Computed values

We ran rev-vdW-DF2//r2SCAN+rVV10 on the reaction Hf(CH3)* + F* + Al(CH3)3(g) → Hf(CH3)2* + AlF(CH3)2(g) at a top Hf atom (originally bonded to 6 F) on HfF$_4$(100) surface (1.52 nm² slab cell) (remark: not checked against measurements) and found that its energy change on ligand uptake is 0.45 eV.
When the N atom adsorbed on pristine Si(100) in the p(2×2) buckled-dimer reconstruction (surface concentration 0.85E14 cm-2) is calculated with RPBE-D3//r2SCAN+rVV10 (remark: the same calculation in r2SCAN+rVV10 missed its lab check), the adsorption energy (negative if bound) is -5.12 eV and the adsorption energy E$_{ads}$, with ½ E(N$_2$) as the adsorbate reference is -0.06 eV.
We ran r2SCAN+SOC + Boltzmann transport with a constant mean free path on Li$_7$Ge$_2$ (lithium germanide) (Cmmm) (after r2SCAN structural relaxation, unit cell with c < a < b) (remark: the same calculation in r2SCAN missed its lab check; so anisotropic that a polycrystal's value can lie far from the mean) and found that its 1/(e·abs(mean R$_H$)) at 295 K is 2.27 ×10²² cm⁻³ and its Hall mobility μ$_H$ at 295 K per nanometer of mean free path is 0.556 cm² V⁻¹ s⁻¹.
When a Zn atom (bonded to 4 O; 3.90 Å from the defect) at interstitial H (charge -1; as H on metal; nearest metals Zn at 1.7 Å, In at 1.8 Å, Ga at 2.5 Å, Zn at 3.3 Å and Zn at 3.3 Å) in InGaZnO$_4$ (amorphous, quench rate = 270 K/ps) is calculated with HSE06 on r2SCAN geometries (remark: such values missed their lab check; a learned potential made the glass; usually not the lowest form at this charge), the C_Q(⁶⁷Zn) is 25.3 MHz.
When SiH2(NHtBu)2 adsorbed on amorphous HfO2 with 6.7 OH per nm² (molecular adsorbate, areal density 0.42 nm⁻²) is calculated with RPBE-D3//r2SCAN+rVV10 (remark: not checked against measurements; one small patch, and a learned potential made the glass), the adsorption energy (negative if bound) is -1.24 eV.
We ran r2SCAN-D4//ωB97X-D3(BJ) on the gas-phase dissociative electron attachment e⁻ + Ti(OMe)4 → Ti(OMe)3 + OCH3⁻ (remark: not checked against measurements) and found that its thermochemical threshold at 0 K is 2.66 eV.
When Os substituting for Zr (Os$_{\mathrm{Zr}}$) in monoclinic zirconium dioxide (overall spin moment 0 μB when the defect charge is -2, 1 μB when it is -3, metastable arrangement when it is -2) is calculated with HISS (remark: a lower electronic state was found; one charge is never the lowest (negative U); one vibration describes it poorly; such barriers missed their lab check, and real ones can be far lower), the electron capture barrier E$_b$ (classical, CCD, initial charge state q = -2) is 1.67 eV.
When the electron-induced cleavage of a free GaH$_3$(OH$_2$) molecule into neutral GaH$_3$, the H$_2$O⁺ fragment ion and 2 outgoing electrons is calculated with r2SCAN-D4//ωB97X-D3(BJ) (remark: not checked against measurements), the thermochemical threshold at 0 K is 12.87 eV.
We ran DD-PBE0 on F on O's site in amorphous In-Zn oxide (In:Zn = 1:3) (mean over sites, Fermi level at the conduction band minimum, against ½F2 and ½O2) (remark: a learned potential made the glass; not checked against measurements; the sites that gave a value needn't be typical; some sites trap no further electrons; some of its traps are shallow in r2SCAN, and may ionise in a larger cell) and found that its E^f (q = -1) is 1.09 eV.
When the gas-phase dissociation GeH2(NMe2)2⁺ → GeH(NMe2)2⁺ + H is calculated with ωB97M-V//ωB97X-D3(BJ) (remark: not checked against measurements), the dissociation energy at 0 K is 1.83 eV.
We ran DFT-r2SCAN on an O atom (bonded to 4 In at 2.13 to 2.29 Å) in amorphous In-Ga mixed oxide with a molar In-to-Ga ratio of 3:1 (defect-free quenched configuration #2) (remark: such values missed their lab check; a learned potential made the glass) and found that its ¹⁷O quadrupole coupling constant (C_Q) is -2.56 MHz and its electric field gradient asymmetry parameter is 0.60.
When the gas-phase reaction SiHF3 → SiHF2 + F is calculated with ωB97M-V//PBE0-D3(BJ), the DH_298 (bond dissociation enthalpy) is 679.7 kJ mol⁻¹, the Δ$_r$G (298 K, 1 bar) is 634 kJ mol⁻¹, the Δ$_r$G (500 K, 1 bar) is 603 kJ mol⁻¹ and the Δ$_r$G (700 K, 1 bar) is 572 kJ mol⁻¹.
When the reaction O-Sn(NMe2)3* + NH2 → O-Sn(NMe2)2(NMeCH2)* + NH3 (hydrogen abstraction by a radical; following O-H* + Sn(NMe2)4 → O-Sn(NMe2)3* + HNMe2; the grafted Sn is bonded to one O of the surface) on α-cristobalite SiO$_2$(101) terminated by 4.9 non-geminal single silanol groups per nm² (in-plane supercell area 1.63 nm²) is calculated with HSE06-D3(BJ)//r2SCAN+rVV10 (remark: not checked against measurements), the ΔE$_{ads}$ before reaction (negative if bound) is -0.10 eV, the ΔE$_{rxn}$ from the separated reactants to the separated products is -0.82 eV, the reaction energy to the adsorbed product state, referenced to the separated reactants, before desorption is -1.31 eV and the desorption energy of the gaseous product is 0.49 eV.
We ran rev-vdW-DF2 on Zr in place of one Al atom 2.8 Å below the Al-terminated RuAl(100) surface and found that its Δz of Zr from the topmost clean-surface atoms (positive outward) is -2.82 angstrom, its off-site relaxation distance of zirconium is 0.00 angstrom, its r(Zr–nearest Ru) is 2.65 angstrom, its r(Zr–nearest Al) is 2.93 angstrom, its q$_{Bader}$(Zr) is 1.44 e and its max. host atom displacement is 0.12 angstrom.
We ran r2SCAN+rVV10 on the reaction Si-C + HF → Si-F + H-C of one molecule with one Si-C bond in amorphous SiOC (9 at.% C, no H, modeled as Si$_{42}$C$_{10}$O$_{64}$) (scission of one typical 1.89 Å bond, first shell of attacked Si: 2 O + 2 C, of departing C: 4 Si, Si–C–Si angles involving this bond 82°, 112° and 120°) (remark: the glass is a bond-switching model) and found that its change in zero-point energy on forming the prereaction complex from the gas-phase molecule and the empty glass is 0.07 eV, its ZPE correction to the barrier measured from the separated reactants (free gas and empty glass) is -0.04 eV and its ΔE$_{ZPE}$ for the reaction (starting from the free gas and the empty glass) is 0.14 eV.
When the gas-phase dissociative electron attachment e⁻ + AsH(iPr) → As(iPr) + H⁻ is calculated with r2SCAN-D4//ωB97X-D3(BJ) (remark: not checked against measurements), the thermochemical threshold at 0 K is 2.23 eV.